HF on amorphous HfO₂ with 6.7 OH/nm², undissociated, 0.84 molecules/nm²
functional: r2SCAN+rVV10
remark: partly dissociated, with a bond stretched by over 18%; one small patch, and a learned potential made the glass; at best metastable, as a reacted form is lower in r2SCAN+rVV10
surface distortion energy: 0.43 eV
adsorbate strain energy (distortion/interaction analysis): 0.56 eV
interaction energy between the distorted adsorbate and distorted surface: -1.96 eV
nonlocal correlation contribution to the adsorption energy (dispersion): -0.06 eV
ΔZPE of adsorption: 0.04 eV
highest harmonic wavenumber of the adsorbate: 1544 1/cm

adlayer of SiF on the Si termination of Mo₅Si₃(110), surface cell area 1.01 nm²
functional: r2SCAN+rVV10//rev-vdW-DF2
remark: not checked against measurements; lies above a mixture of thinner and denser layers in rev-vdW-DF2
E_f/adsorbate (mean) at 6.0 per nm², gas references HF, SiH₄ and H₂: -1.55 eV

anatase TiO₂(001) ALD starting surface with 4.7 terminal hydroxyls (OH) per nm², reaction O-H* + InMe3 → O-InMe2* + CH4 (first ligand exchange), 1.28 nm² surface cell
functional: RPBE//r2SCAN+rVV10
remark: r2SCAN+rVV10 missed its lab check on barriers; other bonds change too
Ea,rev (from adsorbed products): 1.52 eV

α-quartz silica, Agᵢ defect, charge +2, spin 1/2, about C2 symmetry, nucleus: O with 2 Si at 1.64 to 1.66 Å and 1 Ag at 2.41 Å, 2.41 Å from the atom with the most spin, mean of 2 alike
functional: PBEsol on HSE06 geometries
isotropic part of the ¹⁷O hyperfine tensor: -15.3 MHz
anisotropic ¹⁷O hyperfine coupling constant b (A∥ = a + 2b): -10.8 MHz
¹⁷O quadrupole coupling constant: -4.46 MHz
Voronoi spin population of the atom: 0.063 electrons

isolated system of one neutral lanthanum atom and one neutral bismuth atom, μ < 0 if Bi is δ−, lowest-energy electronic solution found
functional: scalar-relativistic r2SCAN
dipole moment at a separation of 0.4 Å: 1.59 D
dipole moment at a separation of 0.45 Å: 2.39 D
dipole moment at a separation of 0.5 Å: 2.20 D
dipole moment at a separation of 0.6 Å: 0.01 D
dipole moment at a separation of 0.7 Å: 0.78 D
dipole moment at a separation of 0.8 Å: 1.08 D

gas-phase dissociative ionization e⁻ + SnMe(OMe)3 → SnMe(OMe)2 + OCH3⁺ (rearranged) + 2 e⁻
functional: r2SCAN-D4//ωB97X-D3(BJ)
remark: not checked against measurements
thermochemical reaction threshold ΔE(0 K): 10.41 eV

pristine MgO(100), one impact of a neutral 35 eV Ar atom, incident along the normal, on a line that passes 1.09 Å from O at the top and 1.11 Å from Mg at the top, slab at 0 K, at the moment of the greatest force on the projectile
functional: r2SCAN molecular dynamics
remark: the total energy wasn't well conserved; one trajectory, not a mean
projectile kinetic energy: 15.66 eV

Ru(0001), with a quarter layer of O in hcp hollows (2×2), reaction Ti(NMe2)4 → Ti(NMe2)3* + NMe2* (dissociative adsorption), 1.01 nm² cell
functional: rev-vdW-DF2//r2SCAN+rVV10
remark: r2SCAN+rVV10 missed its lab check on barriers; a higher saddle may lie on the way; crowded by its periodic images; other bonds change too; the saddle covers only a later part of the step
Ea (relative to the path's starting point): 0.07 eV
saddle-point energy relative to the separated reactants: -1.94 eV
reverse activation energy: 0.17 eV
effective energy barrier (largest climb from any state to any later state on the path): 0.07 eV

shorted metal-ferroelectric-metal structure of Pca2_1 Hf₀.₅Zr₀.₅O₂(111) with Ru(0001) as top and bottom electrodes, 6 cation planes thick, ordered alloy, hcp Ru strained to fit the film, abrupt single-domain model, polarization counted from cubic fluorite, with 1/2 O removed for each outermost cation at its top interface
functional: RPBE on r2SCAN+rVV10 geometries
remark: not checked against measurements; such voltages were far off in lab checks, mostly with the wrong sign
built-in bias from the top-minus-bottom electron barrier difference at zero electric displacement: -0.24 V

adsorption of NF₃ on Ta-terminated θ-TaN(0001) (bare), undissociated, 1.12 molecules/nm²
functional: r2SCAN+rVV10
remark: the surface is metastable, as it has a lower form; at best metastable, as a reacted form is lower in r2SCAN+rVV10
shortest adsorbate–surface N–Ta distance: 2.33 Å
largest change in d(F–N) from the free to the adsorbed molecule: 0.016 Å

CrF₂⁻ formation by electron attachment to gas-phase CrF₃ with loss of a neutral fluorine atom
functional: r2SCAN-D4//ωB97X-D3(BJ)
remark: not checked against measurements
thermochemical reaction threshold ΔE(0 K): 3.26 eV

Mg-doped layered hexagonal ZnO (33.3% of cation sites, layers held flat), lattice-matched in plane to wurtzite (0001), biaxially strained by +3%, one SQS supercell (Zn₃₂Mg₁₆O₄₈)
functional: LDA
remark: not checked against measurements
total energy difference with respect to the wurtzite-phase film: 63.2 meV per formula unit

InGaZnO₄ in the amorphous phase, Ga atom (neighbours O at 1.89, 1.90, 1.98 and 2.08 Å; H at 1.69 Å; nearest metal Ga at 3.09 Å; 1.69 Å from the defect) at an O vacancy holding two H (charge +2; as one H on metal and a hydroxyl; the missing O was bonded to 1 In and 2 Ga; nearest metals Ga at 1.9 Å, Ga at 2.1 Å, In at 2.3 Å, Zn at 2.9 Å and Zn at 3.1 Å)
functional: LAK ΔSCF on r2SCAN geometries
remark: not checked against measurements; a learned potential made the glass; includes a lasting rearrangement of the glass; without the cell's charged background, about 0.2 eV higher per unit of positive charge
Ga 2p chemical shift in binding energy, referenced to the average of all Ga sites in the defect-free film: 0.40 eV

amorphous Si3N4 with 4.3 NH2 and 4.3 NH per nm², reaction [C5HF6O2]* + Hf(NMe2)4 → NMe2* + [C5HF6O2]Hf(NMe2)3 (Hf(NMe2)4 = tetrakis(dimethylamido)hafnium) at a full inhibitor layer of hexafluoroacetylacetone (enol) (bound by Hhfac + NH2* → C5HO2F6* + NH3; 1.7 per nm²), 1.16 nm² cell
functional: r2SCAN+rVV10
remark: one patch of a glass that a learned potential made; the slab has a lower form
Bader charge on the reacting Si atom in the transition state: 3.11 e
Bader charge on the reacting O atom in the transition state: -1.37 e
Bader charge on the reacting Hf atom in the transition state: 2.46 e
Bader charge on the reacting N atom in the transition state: -1.21 e

Pd₇Ga₃ (space group No. 12), r2SCAN-relaxed structure, b < c < a
functional: r2SCAN + Boltzmann transport with a constant relaxation time
remark: this method missed its lab check on Hall coefficients for a constant mean free path; so anisotropic that a polycrystal's value can lie far from the mean
orientation-averaged normal Hall coefficient at 295 K (low field, negative for n-type conduction): 0.878 ×10⁻¹⁰ m³/C

an O vacancy with added N near the interface of amorphous SiO2 on amorphous InGaZnO4, 1.2 Å into the amorphous InGaZnO4 from interface 2
functional: TASK
remark: one site in one model; shallow levels aren't counted; includes a wider rearrangement of the stack; a charge that is stable in HSE06 wasn't tried in r2SCAN
stable charge state at the a-InGaZnO₄ VBM: 2 e
charge state of lowest formation energy at the conduction band minimum of amorphous InGaZnO₄: -1 e

interstitial-type H defect near the boundary of non-crystalline Al₂O₃ on non-crystalline InGaZnO₄, 5.2 Å from interface 2 in a-Al₂O₃, bonded to 1 O for q = +1 and to 1 Al for q = -1
functional: HISS
remark: one site in one model; a metastable level in HSE06; the same calculation in HSE06 missed its lab check
(0/-1) charge transition level above the VBM of amorphous InGaZnO₄: 2.46 eV

cyclo[CH(SiCl₃)CHCHCHCH]* → cyclo[CH(SiCl₂)CHCHCHCH]* + Cl* on Si-terminated tetragonal MoSi₂(112)
functional: harmonic transition-state theory on r2SCAN+rVV10//rev-vdW-DF2
remark: the same calculation in rev-vdW-DF2 missed its lab check on barriers; the surface itself rearranges
log10 of the reverse rate coefficient in s⁻¹ per surface site at 300 °C, for unit coverages of the reacting species: -10.7

a regular Ga-O bond near the interface of amorphous HfO2 on amorphous InGa3Zn2O8, 2.2 Å into the amorphous InGa3Zn2O8 from interface 1, total charge 0, reaction: Ga-O + H2O → Ga-OH + H-O
functional: r2SCAN+rVV10
remark: one path at one site in one model; may include a change elsewhere in the stack; not checked against measurements
formation energy of the initial state from the neutral site and gas-phase H₂O: -0.40 eV
saddle-point energy relative to the neutral site and H₂O at infinite separation: 0.14 eV
EFS − E(site⁰) − E(H₂O, gas): -0.39 eV

isolated system of one neutral argon atom and one neutral platinum atom, lowest state found, E_int/Vnn, with Vnn the nuclear repulsion energy
functional: scalar-relativistic r2SCAN
remark: not checked against measurements; lacks spin-orbit coupling, which matters here
V(r)/[Z₁Z₂e²/(4πε₀r)] at a separation of 2.8 Å: -2.13e-06

non-crystalline Ga-Zn oxide of metal composition Ga:Zn = 2:1, O atom (bonded to 2 Ga and 1 Zn; 2.93 Å from the defect) at an O vacancy holding two H (charge +2; as one H on metal and a hydroxyl; the missing O was bonded to 3 Ga; nearest metals Ga at 1.6 Å, Ga at 2.0 Å, Ga at 2.3 Å, Zn at 3.1 Å and Ga at 3.2 Å)
functional: HSE06 on r2SCAN geometries
remark: such values missed their lab check; a learned potential made the glass
¹⁷O NMR quadrupolar coupling parameter C_Q: 6.04 MHz

alpha-aluminum oxide (space group No. 167), C_Al–Hᵢ complex, charge -1, spin 1/2, about C1 symmetry, nucleus: Al with 6 O at 1.77 to 2.04 Å, 2.79 Å from the atom with the most spin
functional: DD-PBE0 on HSE06 geometries
remark: this charge is never the stable one
²⁷Al quadrupolar coupling constant: -5.82 MHz
Voronoi spin population of the atom: 0.009 electrons

HCHO adspecies on the Si termination of TaSi₂(10-12)
functional: r2SCAN+rVV10//rev-vdW-DF2
remark: the same calculation in rev-vdW-DF2 missed its lab check on binding energies; the surface itself rearranges
G_ads (harmonic), 10 Pa, 200 °C: -0.84 eV
G_ads (harmonic), 10 Pa, 300 °C: -0.57 eV
G_ads (harmonic), 10 Pa, 400 °C: -0.31 eV

the gas-phase ion-pair formation e⁻ + CH3I → CH3⁺ + I⁻ + e⁻
functional: B2GP-PLYP-D3(BJ)//ωB97X-D3(BJ)
remark: not checked against measurements
thermochemical reaction threshold ΔE(0 K): 9.14 eV